Computed values

Task: estimate the r²SCAN result for magnesium interstitial in amorphous Ru₅₀Zr₅₀ (initially placed in the largest voids and relaxed, averaged over sites) (remark: this method missed its lab check; a learned potential made the glass; some hops end in hardly any well; single hops understate the barrier to diffusion).
Answer: barrier of the easiest single hop 1.24 eV

Q: What does RPBE//rev-vdW-DF2 give for SiH₃SiH₂SiH₂ on Si-terminated NbSi₂(10-12) with 7.8 preadsorbed CH₃O per nm² (in-plane cell area 1.53 nm²) (remark: the same calculation in rev-vdW-DF2 missed its lab check on clean surfaces; the surface itself rearranges; the layer rearranges into a higher form than its reference, and a lower one may exist)?
A: The formation energy (against SiH4(g) and H2(g)) is 1.94 eV.

Task: estimate the HSE06 ΔSCF on r²SCAN+rVV10 geometries result for an F atom (bonded to 2 Hf of the surface) of reacted F2 (split into 2 × F (on Hf)) on amorphous HfO₂ surface at a coverage of 6.7 F atoms per nm² (surface concentration Γ = 0.84 nm⁻²) (remark: not checked against measurements; one small patch, and a learned potential made the glass; the surface is metastable, as it has a lower form; other products may be lower).
Answer: core-level F 1s binding-energy shift (relative to F bonded to F in gaseous F2) -6.70 eV

Task: estimate the DD-PBE0 on HSE06 geometries result for a Ga-on-As antisite defect adjacent to an As-on-Ga antisite defect in gallium(III) arsenide (GaAs) (charge +1, spin 1/2, about Cs symmetry, nucleus: As with 4 Ga at 2.45 to 2.46 Å, 8.0 Å from the atom with the most spin, mean of 2 alike) (remark: probably depends on the cell's size; sensitive to the k-mesh; rough, as it's sensitive to the k-mesh).
Answer: quadrupole coupling eQVzz/h of ⁷⁵As -8.51 MHz

Task: estimate the HSE06 on r²SCAN geometries result for an O atom (neighbours Ga at 1.84 Å (which has 4 O), Ga at 1.95 Å (4 O), Ga at 2.09 Å (4 O); 1.99 Å from the defect) at an O vacancy (charge +2; the missing O was bonded to 3 Ga; nearest metals Ga at 1.7 Å, Ga at 2.4 Å, Ga at 2.7 Å, Ga at 2.9 Å and Ga at 3.2 Å) in non-crystalline Ga-Zn oxide of metal composition Ga:Zn = 5:1 (remark: such values missed their lab check; a learned potential made the glass).
Answer: quadrupole coupling C_Q of ¹⁷O 6.71 MHz and field-gradient asymmetry η 0.55

Task: estimate the LAK on r²SCAN geometries result for C-substituted InAlP₂ (P-4m2, 6.25% of Al atoms replaced, dopant density 6.8×10²⁰ cm⁻³) (ordered-alloy crystal, periodically repeated neutral dopant, fixed undoped r2SCAN cell, mirror-only (m) site, no spin–orbit coupling) (remark: not checked against measurements; another form is close in energy, and other methods may prefer it).
Answer: magnetic moment per dopant 1 μB, magnetic moment on C 0.36 μB and magnetic moment on C's neighbors 0.01 μB

Task: estimate the r²SCAN+rVV10 result for a polar Pca2_1 Hf₀.₅Zr₀.₅O₂(001) slab between the Ti faces of two TiN(111) electrodes shorted together (8 cation planes thick, ordered alloy, rock-salt TiN strained to fit the film, abrupt single-domain model, polarization counted from cubic fluorite, with Y in place of all the outermost cations and 1/2 O removed for each outermost cation at its top interface, polarized away from the top interface) (remark: the same calculation in HSE06 missed its lab check; the film became distorted at an interface).
Answer: electron barrier (interface that the polarization points away from) 1.84 eV, electron barrier (interface that the polarization points toward) 0.38 eV, hole barrier (interface that the polarization points away from) 2.74 eV and hole barrier (interface that the polarization points toward) 4.20 eV

Task: estimate the LAK with a full core hole on r²SCAN geometries result for an O atom (neighbours Zn at 1.95 Å (which has 4 O), Zn at 1.99 Å (4 O), Zn at 2.08 Å (4 O), In at 2.27 Å (6 O)) in non-crystalline In–Ga–Zn oxide with [In]:[Ga]:[Zn] = 2:1:3 (no defects, quench #1, broadening = 1 eV, energy calibrated to expt. ZnO peak) (remark: such values missed their lab check; a learned potential made the glass).
Answer: onset of the O K-edge absorption (where the cross-section reaches 0.25 Mb) 531.61 eV, centroid of the O K-edge absorption (over 528 to 548 eV) 538.35 eV, peak energy of the O K-edge absorption (1st of 3 peaks) 533.2 eV, peak energy of the O K-edge absorption (2nd of 3 peaks) 534.9 eV and peak energy of the O K-edge absorption (3rd of 3 peaks) 539.9 eV

Q: What does GGA-PBEsol give for diffusion of zinc along the Σ3 (111)[1-10] symmetrical tilt grain boundary in face-centered cubic copper (remark: the same calculation in r2SCAN missed its lab check)?
A: The migration barrier of the pair of substitutional Zn and a vacancy on Cu sites (along [1-10]) is 0.79 eV and the migration barrier of the pair of substitutional Zn and a vacancy on Cu sites (along [11-2]) is 0.79 eV.

Q: What does PBEsol ΔSCF on r²SCAN geometries give for Hg on the Si site in 4H-carborundum (No. 186) (4H polytype, charge -2, on the Si site with 4 C at 1.89 to 1.90 Å, atom: Si with 4 C at 1.81 to 1.91 Å, 3.1 Å from the defect) (remark: such values missed their lab check; the frozen core may make Si's shifts 10 to 20% too large)?
A: The core-level Si 2p binding-energy shift (relative to the same site in the perfect crystal) is -0.97 eV and the core-level Si 2p binding-energy shift (relative to the mean over Si's sites in the perfect crystal) is -0.95 eV.

Task: estimate the r²SCAN+rVV10 result for Cs adatom on a free-standing GaSe monolayer containing a single top-layer Se vacancy (remark: not checked against measurements; may not be converged).
Answer: barrier to pass through the sheet from where it lands (from above) 5.20 eV and barrier to pass through the sheet from where it lands (from below) 5.09 eV

Task: estimate the ωB97X-D3(BJ) result for the transition state of the gas-phase ligand exchange Cu(acac)2 + Al(C2H5)3 → Cu(C2H5)(acac) + Al(C2H5)2(acac) (doublet path, step 1 of 2; acac: acetylacetonate).
Answer: magnitude of the imaginary frequency 109 cm-1, Cu-Al distance (additional bond between the two reactants) 2.57 Å, Cu-Al Mayer bond order (additional bond between the two reactants) 0.17, O-Al distance (additional bond between the two reactants) 2.28 Å, O-Al Mayer bond order (additional bond between the two reactants) 0.22 and total Hirshfeld charge on the first reactant's atoms 0.22 e

Q: What does ωB97M-V/C-PCM//B3LYP-D4 give for NH₃-assisted hydrolysis of the Ge–Ge bond in the germanium cluster model GeH(GeH₃)₂-GeH₃ in aqueous solution (3 more waters included explicitly, 1 mol dm⁻³ etchant, proceeds directly with no adduct) (remark: this method missed its lab check; no saddle was found, so a constrained structure stands in for it)?
A: The Gibbs energy of the first transition state relative to the separated reactants (Ge-O forms and Ge-Ge breaks, 25 °C) is 141.5 kJ/mol.

Task: estimate the transition-state theory on r²SCAN+rVV10 result for one N2 molecule in amorphous GeO2 (at one cell's bottleneck, in a ring of 11 Ge and 11 O atoms, centred 1.72 Å from the nearest atom of the undisturbed glass, closest contact N to O 2.57 Å) (remark: not checked against measurements; a learned potential made the glass; the top is approximate, as no saddle converged; uncertain by an order of magnitude or more; a real film may be far more permeable).
Answer: log10 of the permeability in mol/(m s Pa) (that cell's, dilute gas, 25 °C) -37.0, log10 of the permeability in mol/(m s Pa) (that cell's, dilute gas, 200 °C) -28.9 and log10 of the permeability in mol/(m s Pa) (that cell's, dilute gas, 400 °C) -24.7

Task: estimate the r²SCAN result for an In atom (bonded to 6 O; 3.25 Å from the defect) at interstitial H (charge -1; as H on metal; nearest metals Zn at 1.7 Å, Zn at 1.7 Å, Zn at 2.6 Å, In at 2.6 Å and In at 3.3 Å) in non-crystalline In-Zn oxide of metal composition In:Zn = 1:5 (remark: not checked against measurements; a learned potential made the glass; usually not the lowest form at this charge; without the cell's charged background, about 0.2 eV higher per unit of positive charge; with the core hole its sign may differ).
Answer: initial-state In 1s binding-energy shift (relative to its element's mean in the defect-free film) -0.64 eV and initial-state In 1s binding-energy shift (relative to the same atom without the defect) 0.12 eV

Task: estimate the r²SCAN result for interstitial Cl in zinc-blende ZnS (F-43m).
Answer: distance from the Cl atom to its nearest neighbour, S (charge +1) 2.12 Å and distance from the Cl atom to its nearest neighbour, Zn (charge -1) 2.34 Å